Computed values

Task: estimate the mBJ result for Au substituting for Sn in columbite-type SnO<sub>2</sub> (x_Au = 12.5%).
Answer: total spin magnetic moment of the cell 1 μB and highest spin moment of any atom 0.384 μB

Task: estimate the LDA result for a neutral Ge vacancy in PbGe2Br6 (space group R-3m) (36-atom cell) (remark: doubtful: the moment doesn't fit the electron count, so bands are partly filled on this k-mesh).
Answer: total spin magnetic moment of the cell 1.54 μB and highest spin moment of any atom 0.162 μB

Task: estimate the r²SCAN result for W substituting for Nb in La<sub>3</sub>NbO<sub>7</sub> (space group C222<sub>1</sub>, #20) (sublattice concentration 1/4).
Answer: total spin magnetic moment of the cell 1 μB and highest spin moment of any atom 0.470 μB

Task: estimate the r²SCAN+rVV10 result for Sn substituting for As (site 2 of 2) in Ti<sub>3</sub>Ni<sub>4</sub>As<sub>4</sub> (space group I-42m, #121) (sublattice concentration 1/12).
Answer: total spin magnetic moment of the cell 1 μB and highest spin moment of any atom 0.195 μB

Task: estimate the LDA result for Co substituting for B in h-BN (sublattice concentration 1/24).
Answer: total spin magnetic moment of the cell 4 μB and highest spin moment of any atom 2.579 μB

Q: What does GGA-PBEsol give for a neutral As antisite on the In site (site 3 of 7) in In<sub>7</sub>PAs<sub>4</sub>Sb<sub>2</sub> (space group R3m, #160) (42-atom supercell) (remark: doubtful: it relaxed to a cell whose proportions differ from the given one's by over 8%)?
A: The total spin magnetic moment of the cell is 0.110 μB and the highest spin moment of any atom is 0.018 μB.

Task: estimate the GGA-PBEsol result for a neutral Hf vacancy (site 1 of 2) in ordered HfGe<sub>0.5</sub>Si<sub>0.5</sub>O<sub>4</sub> (space group C2, #5) (24-atom supercell) (remark: doubtful: it relaxed to a cell whose proportions differ from the given one's by over 8%).
Answer: total spin magnetic moment of the cell 0.070 μB and highest spin moment of any atom 0.147 μB

Q: What does HSE give for Mo substituting for Ni in normal spinel NiAl<sub>2</sub>O<sub>4</sub> (sublattice concentration 1/4)?
A: The total spin magnetic moment of the cell is 6.011 μB and the highest spin moment of any atom is 1.663 μB.

Q: What does PBE0 give for P substituting for S (4-fold site) in LaScNiS<sub>3</sub> (space group P2<sub>1</sub>/m, #11) (sublattice concentration 1/12) (remark: doubtful)?
A: The total spin magnetic moment of the cell is 0.250 μB and the highest spin moment of any atom is 0.086 μB.

Task: estimate the GGA-PBEsol result for Se substituting for I (next to 2 Ga, 3 K and 1 Na) in K<sub>2</sub>NaGaI<sub>4</sub> (space group P2/m, #10) (x_Se = 12.5%).
Answer: total spin magnetic moment of the cell 0.969 μB and highest spin moment of any atom 0.245 μB

Task: estimate the r²SCAN result for a neutral Sb-on-Co antisite (7-fold site) in Nb4Co5Sb5 (space group I-4) (28-atom cell) (remark: doubtful: the moment doesn't fit the electron count, so bands are partly filled on this k-mesh).
Answer: total spin magnetic moment of the cell 1.109 μB and highest spin moment of any atom 0.283 μB

Task: estimate the rVV10 result for Si substituting for O in AgNCO (space group Cmcm, #63) (x_Si = 8.33%).
Answer: total spin magnetic moment of the cell 2 μB and highest spin moment of any atom 0.160 μB

Q: What does r²SCAN+D3(BJ) give for Ti substituting for In in β-InSe (space group P6<sub>3</sub>/mmc, #194) (sublattice concentration 1/16)?
A: The total spin magnetic moment of the cell is 0.993 μB and the highest spin moment of any atom is 0.830 μB.

Task: estimate the rVV10 result for P substituting for S (site 1 of 4) in ordered Hf<sub>0.25</sub>Zr<sub>0.5</sub>Ti<sub>0.25</sub>S<sub>2</sub> (space group P-3m1, #164) (sublattice concentration 1/24) (remark: doubtful).
Answer: total spin magnetic moment of the cell 0.118 μB and highest spin moment of any atom 0.030 μB

Task: estimate the r²SCAN result for a neutral Br vacancy in NaO<sub>2</sub>Br (space group P2<sub>1</sub>/c, #14) (32-atom supercell) (remark: doubtful).
Answer: total spin magnetic moment of the cell 0.500 μB and highest spin moment of any atom 0.202 μB

Q: What does HSE give for a neutral Mn vacancy (7-fold site) in MnSe (space group R-3m) (24-atom cell) (remark: not the ground state)?
A: The total spin magnetic moment of the cell is 53 μB and the highest spin moment of any atom is 4.521 μB.

Q: What does GGA-PBEsol give for Cd substituting for In in Ba<sub>2</sub>AuInO<sub>4</sub> (space group P4/mmm, #123) (sublattice concentration 1/4) (remark: doubtful: the moment doesn't fit the electron count, so bands are partly filled on this k-mesh)?
A: The total spin magnetic moment of the cell is 0.778 μB and the highest spin moment of any atom is 0.055 μB.

Q: What does vdW-DF2 give for a neutral Bi vacancy (8-fold site) in SrMnBi<sub>2</sub> (space group C2, #5) (32-atom supercell) (remark: doubtful)?
A: The total spin magnetic moment of the cell is 0.002 μB and the highest spin moment of any atom is 3.575 μB.

Task: estimate the r²SCAN result for a neutral P vacancy (next to 1 Al and 3 In) in ordered In<sub>0.5</sub>Ga<sub>0.375</sub>Al<sub>0.125</sub>P (space group Cm, #8) (32-atom supercell) (remark: doubtful: the moment doesn't fit the electron count, so bands are partly filled on this k-mesh).
Answer: total spin magnetic moment of the cell 0.778 μB and highest spin moment of any atom 0.075 μB

Task: estimate the LDA result for Pd substituting for Rh in RhTeBr (space group P3m1, #156) (sublattice concentration 1/9) (remark: doubtful).
Answer: total spin magnetic moment of the cell 0.001 μB and highest spin moment of any atom 0.000 μB

Q: What does r²SCAN+rVV10 give for Au substituting for Mg in post-perovskite MgGeO3 (space group Cmcm) (1 in 6)?
A: The total spin magnetic moment of the cell is 1 μB and the highest spin moment of any atom is 0.526 μB.

Task: estimate the r²SCAN result for a neutral Nb vacancy (8-fold site) in Ta<sub>3</sub>Nb<sub>4</sub>Fe (space group P4/mmm, #123) (32-atom supercell) (remark: doubtful).
Answer: total spin magnetic moment of the cell 3.051 μB

Q: What does GGA-PBEsol give for a neutral Ga vacancy in ordered Ga<sub>0.25</sub>Al<sub>0.75</sub>As<sub>0.5</sub>P<sub>0.5</sub> (space group Pm, #6) (32-atom supercell) (remark: doubtful: the moment doesn't fit the electron count, so bands are partly filled on this k-mesh)?
A: The total spin magnetic moment of the cell is 1.887 μB and the highest spin moment of any atom is 0.163 μB.

Task: estimate the mBEEF result for a neutral In vacancy in ordered CuIn<sub>0.5</sub>Al<sub>0.5</sub>O<sub>2</sub> (space group Pmma, #51) (32-atom supercell).
Answer: total spin magnetic moment of the cell 3 μB and highest spin moment of any atom 0.289 μB